DFT results

Experiment gives TlNO3 (orthorhombic, Pnma) a formation enthalpy of -242 kJ/mol, or -0.502 eV/atom (298 K). According to r2SCAN+rVV10, TlNO3 in Pnma has a formation energy of -0.6 eV per atom.